DFT results

formula & space group & theory & result \\
\hline
Cd$_2$HgSSe$_2$ & P3m1 & HSE06 & calculated largest E$_g$ near the Fermi energy 0.865 eV; calculated occupied-unoccupied gap 0.865 eV \\
Ti$_7$FeCo$_5$ & Cm & SevenNet-0 (machine-learned potential) & compression modulus 153 GPa \\